First-principles data

| Formula | Space group | System | Method | Remark | Highest zone-center phonon [cm-1] |
|---|---|---|---|---|---|
| Ni5Al3 | Cmmm | -1% biaxial strain in the (100) plane | PET-OMat-S (machine-learned potential) | without LO-TO splitting | 396 |
| tetragonal InZrHf₂ | P4/mmm | - | AM05 | without LO-TO splitting | 179 |
| AgAlSnS4 | I-4 | on the lattice of AgAlSnSe4 | DFT (PBEsol) | without LO-TO splitting | 400 |
| rhombohedral CdRh₃Ca₂ | R3̄m | - | PET-OMat-S (machine-learned potential) | without LO-TO splitting | 246 |
| tetragonal SnBe₂SiP₄ | I4̄ | - | DFT (PBEsol) | without LO-TO splitting | 621 |
| tetragonal NbTiHfN₃ | I4mm | at 1.5 GPa | r2SCAN meta-GGA | without LO-TO splitting | 658 |
| hexagonal Mg₃N₂ | P6₃/mmc | - | DFT (PBEsol) | without LO-TO splitting | 664 |
| tetragonal Na₄Fr₄Te₃Se | I4mm | +2% uniaxial strain parallel to [110] | r2SCAN meta-GGA | without LO-TO splitting | 183 |
| monoclinic ordered In₀.₂₅Ga₀.₇₅P | Pm | at 6 GPa | PET-OMat-S (machine-learned potential) | without LO-TO splitting | 402 |
| MgCd2Se3 | Cmc21 | -2% biaxial strain in the (001) plane | HSE06 hybrid DFT | without LO-TO splitting | 288 |
| triclinic SeICl | P1 | - | r2SCAN+D3(BJ) | without LO-TO splitting | 355 |
| InAl5As4Bi2 | P3m1 | - | PET-OMAD-S (machine-learned potential) | without LO-TO splitting | 353 |